Simulation summary

Task: estimate the r2SCAN result for MgCu₂Zn₆ (No. 71).
Answer: ħω_p (intraband, unscreened) 7.79 eV, minimum unscreened ħω_p over polarizations 7.58 eV, lowest volume plasmon energy E_p 12.44 eV, Q_LSP (−ε′/ε″) at 633 nm 0.59, solar energy absorption of an opaque layer 22 % and visible transmittance T_vis at a film thickness of 10 nm 16 %

Task: estimate the r2SCAN result for Ca₅LaTl₆ (No. 65).
Answer: ħω_p (intraband, unscreened) 4.89 eV, minimum unscreened ħω_p over polarizations 4.26 eV, lowest volume plasmon energy E_p 10.54 eV, Q_LSP (−ε′/ε″) at 633 nm 0.80, solar energy absorption of an opaque layer 31 % and visible transmittance T_vis at a film thickness of 10 nm 35 %

Q: What does r2SCAN give for CaCu6Au6 (Immm)?
A: The ħω_p (intraband, unscreened) is 5.81 eV, the minimum unscreened ħω_p over polarizations is 5.40 eV, the Q_LSP (−ε′/ε″) at 633 nm is 1.1, the solar energy absorption of an opaque layer is 26 %, the visible transmittance T_vis at a film thickness of 10 nm is 37 % and the spectral width of the hyperbolic regime is 0.00 eV.

Q: What does r2SCAN give for LaYAgZn (No. 216)?
A: The ħω_p (intraband, unscreened) is 3.86 eV, the lowest volume plasmon energy E_p is 5.25 eV, the Q_LSP (−ε′/ε″) at 633 nm is 0.25, the solar energy absorption of an opaque layer is 42 %, the visible transmittance T_vis at a film thickness of 10 nm is 37 % and the mean interband ε″ (800–2500 nm) is 33.

Q: What does r2SCAN give for Rb₂PaTe₃O₁₂ (No. 166)?
A: The ħω_p (intraband, unscreened) is 2.03 eV, the minimum unscreened ħω_p over polarizations is 0.32 eV, the lowest volume plasmon energy E_p is 1.27 eV, the interband absorption onset energy is 3.27 eV, the above-plasmon transparency window width is 2.00 eV and the solar energy absorption of an opaque layer is 79 %.

Q: What does r2SCAN give for TbRu2CP (Cmcm)?
A: The ħω_p (intraband, unscreened) is 3.27 eV, the minimum unscreened ħω_p over polarizations is 2.64 eV, the lowest volume plasmon energy E_p is 19.83 eV, the solar energy absorption of an opaque layer is 48 %, the visible transmittance T_vis at a film thickness of 10 nm is 24 % and the spectral width of the hyperbolic regime is 0.09 eV.

Task: estimate the r2SCAN result for Y5Pd4Ge6 (Immm).
Answer: ħω_p (intraband, unscreened) 2.25 eV, minimum unscreened ħω_p over polarizations 1.60 eV, lowest volume plasmon energy E_p 15.29 eV, solar energy absorption of an opaque layer 52 %, visible transmittance T_vis at a film thickness of 10 nm 25 % and spectral width of the hyperbolic regime 0.00 eV

Task: estimate the r2SCAN result for Hf₅Sn₃S (No. 193).
Answer: ħω_p (intraband, unscreened) 2.62 eV, minimum unscreened ħω_p over polarizations 2.14 eV, lowest volume plasmon energy E_p 17.81 eV, solar energy absorption of an opaque layer 48 %, visible transmittance T_vis at a film thickness of 10 nm 25 % and spectral width of the hyperbolic regime 0.00 eV

Task: estimate the r2SCAN result for Sr₂MgAu₄Al₃ (No. 115).
Answer: ħω_p (intraband, unscreened) 4.73 eV, minimum unscreened ħω_p over polarizations 3.88 eV, lowest volume plasmon energy E_p 8.47 eV, Q_LSP (−ε′/ε″) at 633 nm 0.89, solar energy absorption of an opaque layer 28 % and visible transmittance T_vis at a film thickness of 10 nm 31 %

Q: What does r2SCAN give for Y2RhIrAl (Imm2)?
A: The ħω_p (intraband, unscreened) is 3.56 eV, the minimum unscreened ħω_p over polarizations is 2.44 eV, the lowest volume plasmon energy E_p is 13.07 eV, the solar energy absorption of an opaque layer is 45 %, the visible transmittance T_vis at a film thickness of 10 nm is 33 % and the spectral width of the hyperbolic regime is 0.00 eV.

Q: What does r2SCAN give for Ti5Au2C3 (R-3m)?
A: The ħω_p (intraband, unscreened) is 3.09 eV, the minimum unscreened ħω_p over polarizations is 2.80 eV, the lowest volume plasmon energy E_p is 11.72 eV, the solar energy absorption of an opaque layer is 44 %, the visible transmittance T_vis at a film thickness of 10 nm is 27 % and the spectral width of the hyperbolic regime is 0.00 eV.

Q: What does r2SCAN give for Y₆PN₂S₃ (No. 12)?
A: The ħω_p (intraband, unscreened) is 3.36 eV, the minimum unscreened ħω_p over polarizations is 3.05 eV, the lowest volume plasmon energy E_p is 2.12 eV, the above-plasmon transparency window width is 0.00 eV, the Q_LSP (−ε′/ε″) at 633 nm is 0.31 and the solar energy absorption of an opaque layer is 54 %.

Task: estimate the r2SCAN result for Hf₂TiGa (No. 123).
Answer: ħω_p (intraband, unscreened) 3.09 eV, minimum unscreened ħω_p over polarizations 2.96 eV, lowest volume plasmon energy E_p 16.82 eV, Q_LSP (−ε′/ε″) at 633 nm 0.26, solar energy absorption of an opaque layer 38 % and visible transmittance T_vis at a film thickness of 10 nm 20 %

Q: What does r2SCAN give for TiRuRhZn (No. 216)?
A: The ħω_p (intraband, unscreened) is 4.82 eV, the lowest volume plasmon energy E_p is 12.83 eV, the solar energy absorption of an opaque layer is 43 %, the visible transmittance T_vis at a film thickness of 10 nm is 20 % and the mean interband ε″ (800–2500 nm) is 27.

Q: What does r²SCAN+rVV10 give for ScSe₅ (No. 63)?
A: The ħω_p (intraband, unscreened) is 3.87 eV, the minimum unscreened ħω_p over polarizations is 0.24 eV, the lowest volume plasmon energy E_p is 3.57 eV, the above-plasmon transparency window width is 0.00 eV, the Q_LSP (−ε′/ε″) at 633 nm is 0.30 and the solar energy absorption of an opaque layer is 53 %.

Q: What does r2SCAN give for Y₂Pd₂Sn (No. 65)?
A: The ħω_p (intraband, unscreened) is 4.54 eV, the minimum unscreened ħω_p over polarizations is 3.14 eV, the lowest volume plasmon energy E_p is 11.97 eV, the solar energy absorption of an opaque layer is 44 %, the visible transmittance T_vis at a film thickness of 10 nm is 31 % and the spectral width of the hyperbolic regime is 0.00 eV.

Q: What does r2SCAN give for Co₂RhIr₂ (No. 164)?
A: The ħω_p (intraband, unscreened) is 6.65 eV, the minimum unscreened ħω_p over polarizations is 4.96 eV, the Q_LSP (−ε′/ε″) at 633 nm is 0.76, the solar energy absorption of an opaque layer is 23 %, the visible transmittance T_vis at a film thickness of 10 nm is 12 % and the spectral width of the hyperbolic regime is 0.00 eV.

Task: estimate the r2SCAN result for Y3Pd3Al8 (Immm).
Answer: ħω_p (intraband, unscreened) 3.14 eV, minimum unscreened ħω_p over polarizations 2.74 eV, lowest volume plasmon energy E_p 14.44 eV, Q_LSP (−ε′/ε″) at 633 nm 0.24, solar energy absorption of an opaque layer 41 % and visible transmittance T_vis at a film thickness of 10 nm 24 %

Q: What does r2SCAN give for SrAg₉Sn₂ (No. 166)?
A: The ħω_p (intraband, unscreened) is 4.16 eV, the minimum unscreened ħω_p over polarizations is 3.97 eV, the lowest volume plasmon energy E_p is 8.78 eV, the Q_LSP (−ε′/ε″) at 633 nm is 1.3, the solar energy absorption of an opaque layer is 27 % and the visible transmittance T_vis at a film thickness of 10 nm is 32 %.

Q: What does r2SCAN give for Mg₂NiP (No. 38)?
A: The ħω_p (intraband, unscreened) is 4.80 eV, the minimum unscreened ħω_p over polarizations is 3.31 eV, the lowest volume plasmon energy E_p is 16.44 eV, the Q_LSP (−ε′/ε″) at 633 nm is 0.40, the solar energy absorption of an opaque layer is 43 % and the visible transmittance T_vis at a film thickness of 10 nm is 39 %.

Q: What does r2SCAN give for Pd₆AlGe (No. 123)?
A: The ħω_p (intraband, unscreened) is 3.99 eV, the solar energy absorption of an opaque layer is 38 %, the visible transmittance T_vis at a film thickness of 10 nm is 12 %, the spectral width of the hyperbolic regime is 0.00 eV and the mean interband ε″ (800–2500 nm) is 35.

Task: estimate the r2SCAN result for Sc3Co2Ru (P4/mmm).
Answer: ħω_p (intraband, unscreened) 3.64 eV, minimum unscreened ħω_p over polarizations 2.65 eV, lowest volume plasmon energy E_p 12.70 eV, solar energy absorption of an opaque layer 47 %, visible transmittance T_vis at a film thickness of 10 nm 26 % and spectral width of the hyperbolic regime 0.00 eV

Task: estimate the r2SCAN result for Au5Si (P1).
Answer: ħω_p (intraband, unscreened) 4.63 eV, minimum unscreened ħω_p over polarizations 4.01 eV, Q_LSP (−ε′/ε″) at 633 nm 0.38, solar energy absorption of an opaque layer 36 %, visible transmittance T_vis at a film thickness of 10 nm 22 % and spectral width of the hyperbolic regime 0.00 eV

Task: estimate the r2SCAN result for Ti₆O₂N (No. 58).
Answer: ħω_p (intraband, unscreened) 2.38 eV, minimum unscreened ħω_p over polarizations 1.94 eV, lowest volume plasmon energy E_p 9.66 eV, solar energy absorption of an opaque layer 47 %, visible transmittance T_vis at a film thickness of 10 nm 23 % and spectral width of the hyperbolic regime 0.00 eV